InP (F-43m) with As on 3.12% of the P sites (6.1×10²⁰ cm⁻³), periodic array of neutral dopants, at the undoped r2SCAN+rVV10 lattice, no spin-orbit coupling | DFT-r2SCAN (remark: not checked against measurements) | ratio of free-carrier concentration in the host bands to dopant concentration: 0.00
SrTiO3 in the cubic Pm-3m structure with 6.25% of the Ti atoms replaced by Ce (1.0×10²¹ cm⁻³), without spin-orbit coupling, periodic arrangement of neutral dopant atoms, undoped bulk r2SCAN cell dimensions | LAK on r2SCAN geometries (remark: not checked against measurements; forms that distort the whole host were lower) | ratio of free-carrier concentration in the host bands to dopant concentration: 0.00
MgZnO2 (Pmc21) with Zr on 6.25% of the Zn sites (1.3×10²¹ cm⁻³), ordered alloy, periodic array of neutral dopants, at the undoped r2SCAN lattice, no spin-orbit coupling | DFT-r2SCAN (remark: not checked against measurements; one dopant per cell can't show mixed charge states) | ratio of free-carrier concentration in the host bands to dopant concentration: 0.00